Calculated properties

At the r2SCAN level, Re at the Σ17 (530)[001] STGB in bcc Mo (substitutional at the most compressed Mo site, one solute per 0.87 nm²) (remark: this method missed its lab check) shows a segregation energy from a substitutional site in bulk Mo (negative if bound) of -0.25 eV.